Computed values

[RPBE//r2SCAN+rVV10] β-PbF2(111), reaction Pb* + F* + Hacac(g) → Pb(acac)* + HF(g) at a top Pb atom (originally bonded to 7 F), 1.35 nm² cell (remark: not checked against measurements): reaction energy of ligand uptake = 1.62 eV
[HSE06 ΔSCF on r2SCAN+rVV10 geometries] Si(100)(2×1) with 0.5 ML OH and 0.5 ML H paired on each dimer, with OH confined to one side of the row, surface Si atom (bonded to O and 2 Si, and to F of the adsorbate; 1.5 Å below the adsorbate-free surface's top heavy atom) beside reacted F2 (split into 2 × F (on Si)), adsorbed at an areal density of 0.85/nm² (remark: other products may be lower): Si 2p3/2 binding energy (referenced to the vacuum level of the adsorbate-free surface, calibrated to one measured line) = 105.63 eV, Si 2p3/2 core-level shift with respect to the substrate line = 1.95 eV
[r2SCAN+rVV10] NH2/NH-terminated amorphous Si3N4 (4.3 NH2/nm², 4.3 NH/nm²), tricarbonyl(trimethylenemethane)ruthenium adsorbed on a full inhibitor layer of dichlorodimethylsilane (bound by SiMe2Cl2 + H* → SiC2H6Cl* + HCl; 2.6 per nm²), less one molecule per cell,, 1.16 nm² supercell (remark: not checked against measurements; one patch of a glass that a learned potential made; the slab has a lower form): E_ads of the molecule (negative = bound) = -0.59 eV
[rev-vdW-DF2//r2SCAN+rVV10] clean tungsten (110) surface, reaction Ru(EtCp)2 → Ru(EtCp)* + EtCp* (Ru(EtCp)2 = bis(ethylcyclopentadienyl)ruthenium) at a full inhibitor layer of acetic acid (bound by AcOH → C2H3O2* + ½ H2; 7.4 per nm²), 1.48 nm² supercell (remark: not checked against measurements; a surface atom is drawn up, over an unknown barrier; from a constrained structure, not a true saddle; its electronic state is in doubt; the inhibitors move aside, over an unknown barrier): ETS − E(separated reactants) = 9.90 eV, reaction barrier from the adsorbed state = 10.41 eV, ΔETS = ETS(with inhibitor) − ETS(without inhibitor), best site on each surface = 12.79 eV